Simulation summary

an N vacancy with added 2 H near the interface of Al2O3 on GaN(0001), 0.9 Å into the GaN from interface 2, the N face, (000-1), of GaN against Al2O3
functional: HSE06
remark: one site in one model; not checked against measurements
binding energy (positive if bound) relative to 2 separate atoms of interstitial H 5.1 Å into the GaN (Fermi level at mid-gap of GaN): 2.17 eV
binding energy (positive if bound) relative to 2 separate atoms of interstitial H 5.1 Å into the GaN (Fermi level at the CBM of GaN): 2.57 eV